Calculated properties

gas-phase reaction [Pb(NH2)2]2 → 2 Pb(NH2)2 by a collision-limit estimate on CCSD(T)//PBE0-D3(BJ) (remark: not checked against measurements) -> log10 of an upper bound on the high-pressure rate constant in s⁻¹ (200 °C) 2.6, log10 of an upper bound on the high-pressure rate constant in s⁻¹ (300 °C) 5.7, log10 of an upper bound on the high-pressure rate constant in s⁻¹ (400 °C) 7.8
gas-phase reaction SOCl2 → SOCl + Cl by a collision-limit estimate on r2SCAN-D4//PBE0-D3(BJ) (remark: not checked against measurements) -> log10 of an upper bound on the high-pressure rate constant in s⁻¹ (200 °C) -7.5, log10 of an upper bound on the high-pressure rate constant in s⁻¹ (300 °C) -3.2, log10 of an upper bound on the high-pressure rate constant in s⁻¹ (400 °C) -0.3
gas-phase reaction YCl2(NiPr2) → YCl2 + NiPr2 by a collision-limit estimate on PBE0-D3(BJ) (remark: not checked against measurements) -> log10 of an upper bound on the high-pressure rate constant in s⁻¹ (200 °C) -21.2, log10 of an upper bound on the high-pressure rate constant in s⁻¹ (300 °C) -14.0, log10 of an upper bound on the high-pressure rate constant in s⁻¹ (400 °C) -9.0
gas-phase reaction Ti(NH2)(OMe)3 → Ti(OMe)3 + NH2 by a collision-limit estimate on ωB97M(2)//PBE0-D3(BJ) (remark: not checked against measurements) -> log10 of an upper bound on the high-pressure rate constant in s⁻¹ (200 °C) -17.4, log10 of an upper bound on the high-pressure rate constant in s⁻¹ (300 °C) -10.9, log10 of an upper bound on the high-pressure rate constant in s⁻¹ (400 °C) -6.4
gas-phase reaction LiF → Li + F by a collision-limit estimate on ωB97M(2)//PBE0-D3(BJ) (remark: not checked against measurements) -> log10 of an upper bound on the high-pressure rate constant in s⁻¹ (200 °C) -46.5, log10 of an upper bound on the high-pressure rate constant in s⁻¹ (300 °C) -35.7, log10 of an upper bound on the high-pressure rate constant in s⁻¹ (400 °C) -28.1
gas-phase reaction Ru(CO)4(PF3) → Ru(CO)4 + PF3 by a collision-limit estimate on CCSD(T)//PBE0-D3(BJ) (remark: not checked against measurements) -> log10 of an upper bound on the high-pressure rate constant in s⁻¹ (200 °C) 3.0, log10 of an upper bound on the high-pressure rate constant in s⁻¹ (300 °C) 5.7, log10 of an upper bound on the high-pressure rate constant in s⁻¹ (400 °C) 7.6
the gas-phase reaction [ZnClBr]2 → 2 ZnClBr by a collision-limit estimate on r2SCAN-D4//PBE0-D3(BJ) (remark: not checked against measurements) -> log10 of an upper bound on the high-pressure rate constant in s⁻¹ (200 °C) 7.0, log10 of an upper bound on the high-pressure rate constant in s⁻¹ (300 °C) 8.8, log10 of an upper bound on the high-pressure rate constant in s⁻¹ (400 °C) 10.1
the gas-phase reaction MoF5(NMe2) → MoF5 + NMe2 by a collision-limit estimate on PBE0-D3(BJ) (remark: not checked against measurements) -> log10 of an upper bound on the high-pressure rate constant in s⁻¹ (200 °C) -1.0, log10 of an upper bound on the high-pressure rate constant in s⁻¹ (300 °C) 2.6, log10 of an upper bound on the high-pressure rate constant in s⁻¹ (400 °C) 5.2
gas-phase reaction [Hf(vinyl)4]2 → 2 Hf(vinyl)4 by a collision-limit estimate on r2SCAN-D4//PBE0-D3(BJ) (remark: not checked against measurements; at the collision or kT/h limit) -> log10 of an upper bound on the high-pressure rate constant in s⁻¹ (200 °C) 13.0
gas-phase reaction FeCp(SiH3)(CO)2 → FeCp(SiH3)(CO) + CO by a collision-limit estimate on ωB97M(2)//PBE0-D3(BJ) (remark: not checked against measurements; far from the other functionals; a ground state's spin is unsure) -> log10 of an upper bound on the high-pressure rate constant in s⁻¹ (200 °C) -19.2, log10 of an upper bound on the high-pressure rate constant in s⁻¹ (300 °C) -12.4, log10 of an upper bound on the high-pressure rate constant in s⁻¹ (400 °C) -7.7
gas-phase reaction GaI2 → GaI + I by a collision-limit estimate on ωB97M(2)//PBE0-D3(BJ) (remark: not checked against measurements) -> log10 of an upper bound on the high-pressure rate constant in s⁻¹ (200 °C) 4.3, log10 of an upper bound on the high-pressure rate constant in s⁻¹ (300 °C) 6.2, log10 of an upper bound on the high-pressure rate constant in s⁻¹ (400 °C) 7.5
gas-phase reaction CoCp(C2H4)2 → Co(C2H4)2 + Cp by a collision-limit estimate on r2SCAN-D4//PBE0-D3(BJ) (remark: not checked against measurements) -> log10 of an upper bound on the high-pressure rate constant in s⁻¹ (200 °C) -11.7, log10 of an upper bound on the high-pressure rate constant in s⁻¹ (300 °C) -6.1, log10 of an upper bound on the high-pressure rate constant in s⁻¹ (400 °C) -2.1
gas-phase reaction BCl2(OSiH3) → BCl2 + OSiH3 by a collision-limit estimate on r2SCAN-D4//PBE0-D3(BJ) (remark: not checked against measurements) -> log10 of an upper bound on the high-pressure rate constant in s⁻¹ (200 °C) -45.8, log10 of an upper bound on the high-pressure rate constant in s⁻¹ (300 °C) -34.5, log10 of an upper bound on the high-pressure rate constant in s⁻¹ (400 °C) -26.6
gas-phase reaction SbH2F → SbH2 + F by a collision-limit estimate on ωB97M(2)//PBE0-D3(BJ) (remark: not checked against measurements) -> log10 of an upper bound on the high-pressure rate constant in s⁻¹ (200 °C) -30.1, log10 of an upper bound on the high-pressure rate constant in s⁻¹ (300 °C) -21.9, log10 of an upper bound on the high-pressure rate constant in s⁻¹ (400 °C) -16.2
gas-phase reaction MoO(OMe)4 → MoO(OMe)3 + OMe by a collision-limit estimate on PBE0-D3(BJ) (remark: not checked against measurements) -> log10 of an upper bound on the high-pressure rate constant in s⁻¹ (200 °C) -8.0, log10 of an upper bound on the high-pressure rate constant in s⁻¹ (300 °C) -3.1, log10 of an upper bound on the high-pressure rate constant in s⁻¹ (400 °C) 0.3
gas-phase reaction Si(CF3)Cl3 → Si(CF3)Cl2 + Cl by a collision-limit estimate on r2SCAN-D4//PBE0-D3(BJ) (remark: not checked against measurements) -> log10 of an upper bound on the high-pressure rate constant in s⁻¹ (200 °C) -31.8, log10 of an upper bound on the high-pressure rate constant in s⁻¹ (300 °C) -23.2, log10 of an upper bound on the high-pressure rate constant in s⁻¹ (400 °C) -17.1
gas-phase reaction CI3 → CI2 + I by a collision-limit estimate on r2SCAN-D4//PBE0-D3(BJ) (remark: not checked against measurements; the program warned about an electronic state) -> log10 of an upper bound on the high-pressure rate constant in s⁻¹ (200 °C) -4.3, log10 of an upper bound on the high-pressure rate constant in s⁻¹ (300 °C) -0.7, log10 of an upper bound on the high-pressure rate constant in s⁻¹ (400 °C) 1.8
gas-phase reaction Si(SiCl3)(OMe)3 → Si(OMe)3 + SiCl3 by a collision-limit estimate on ωB97M-V//PBE0-D3(BJ) (remark: not checked against measurements) -> log10 of an upper bound on the high-pressure rate constant in s⁻¹ (200 °C) -19.0, log10 of an upper bound on the high-pressure rate constant in s⁻¹ (300 °C) -12.2, log10 of an upper bound on the high-pressure rate constant in s⁻¹ (400 °C) -7.4
the gas-phase reaction [Ga(OEt)]2 → 2 Ga(OEt) by a collision-limit estimate on CCSD(T)//PBE0-D3(BJ) (remark: not checked against measurements) -> log10 of an upper bound on the high-pressure rate constant in s⁻¹ (200 °C) 5.0, log10 of an upper bound on the high-pressure rate constant in s⁻¹ (300 °C) 7.4, log10 of an upper bound on the high-pressure rate constant in s⁻¹ (400 °C) 9.1
gas-phase reaction BMe2(NH2) → BMe2 + NH2 by a collision-limit estimate on ωB97M(2)//PBE0-D3(BJ) (remark: not checked against measurements) -> log10 of an upper bound on the high-pressure rate constant in s⁻¹ (200 °C) -44.1, log10 of an upper bound on the high-pressure rate constant in s⁻¹ (300 °C) -33.0, log10 of an upper bound on the high-pressure rate constant in s⁻¹ (400 °C) -25.2
gas-phase reaction TaCl4(NMe2) → TaCl4 + NMe2 by a collision-limit estimate on r2SCAN-D4//PBE0-D3(BJ) (remark: not checked against measurements) -> log10 of an upper bound on the high-pressure rate constant in s⁻¹ (200 °C) -13.1, log10 of an upper bound on the high-pressure rate constant in s⁻¹ (300 °C) -7.5, log10 of an upper bound on the high-pressure rate constant in s⁻¹ (400 °C) -3.6
the gas-phase reaction MoCp(allyl)(CO)2 → Mo(allyl)(CO)2 + Cp by a collision-limit estimate on r2SCAN-D4//PBE0-D3(BJ) (remark: not checked against measurements; a ground state's spin is unsure) -> log10 of an upper bound on the high-pressure rate constant in s⁻¹ (200 °C) -28.2, log10 of an upper bound on the high-pressure rate constant in s⁻¹ (300 °C) -19.5, log10 of an upper bound on the high-pressure rate constant in s⁻¹ (400 °C) -13.4
gas-phase reaction In(tBu)Cl2 → InCl2 + tBu by a collision-limit estimate on CCSD(T)//PBE0-D3(BJ) (remark: not checked against measurements) -> log10 of an upper bound on the high-pressure rate constant in s⁻¹ (200 °C) -5.7, log10 of an upper bound on the high-pressure rate constant in s⁻¹ (300 °C) -1.3, log10 of an upper bound on the high-pressure rate constant in s⁻¹ (400 °C) 1.8
gas-phase reaction AsMe → As + Me by a collision-limit estimate on r2SCAN-D4//PBE0-D3(BJ) (remark: not checked against measurements) -> log10 of an upper bound on the high-pressure rate constant in s⁻¹ (200 °C) -9.3, log10 of an upper bound on the high-pressure rate constant in s⁻¹ (300 °C) -4.9, log10 of an upper bound on the high-pressure rate constant in s⁻¹ (400 °C) -1.8